Lu2HfSnS6 (Fdd2), (100) surface by r2SCAN+rVV10 -> ionization potential 4.88 eV
AlNbO$_{3}$ (Cm) by DFT (r2SCAN) -> net magnetic moment μ 0.00 μB/atom
NaMgAl₁₃Te₂₀ (No. 1) by r2SCAN+rVV10 -> volumetric mass density 4.38 g/cm³, E$_{hull}$ (compound itself excluded from the hull) 9 meV/atom, cohesive energy E$_{c}$ 3.49 eV atom⁻¹
ThPaCN (P4/mmm) by DFT (r2SCAN) -> formation energy from the elements -1.13 eV atom⁻¹
Cd$_{2}$Al$_{2}$C (01$\bar{1}$8) surface (R$\bar{3}$m) by DFT (r2SCAN) -> surface energy σ 0.84 J/m²
6H-BaTcO$_{3}$ (P6$_{3}$/mmc) by DFT (r2SCAN) -> formation energy from the elements -2.43 eV atom⁻¹
InRe3N6 (P6322) by DFT (r2SCAN) -> shear elastic modulus 104 GPa, modulus of elasticity 267 GPa
Ca4Bi2O9 (P-3c1) by DFT (r2SCAN) -> net magnetic moment μ 0.00 μB/atom
Sc$_{3}$Ti$_{4}$WN$_{8}$ (I4/mmm) by DFT (r2SCAN) -> net magnetic moment μ 0.00 μB/atom
AcIrSe$_{3}$ (Pnma) by r2SCAN+rVV10 -> net magnetic moment μ 0.00 μB/atom
H$_{6}$Si$_{2}$C$_{2}$O$_{3}$ (P321) by r2SCAN+rVV10 -> formation energy from the elements -1.20 eV atom⁻¹
Ca$_{3}$VAs$_{3}$ (001) surface (Pnma) by DFT (r2SCAN) (remark: on (001), N next to Ca, H to As) -> r²SCAN co-adsorption energy of adjacent NH$_{3}$ fragments -0.73 eV